Formula & Symmetry & Functional & Remark & ΔH_mix relative to Mg₃Zn₂ (Immm) and Mg₃Cd₂ (Immm) [meV atom⁻¹] \\
\hline
ordered Mg₀.₆Zn₀.₁Cd₀.₃ & Cm, no. 8 & HSEsol & doubtful: the cell and its end members may not have kept one structure & 5.564 \\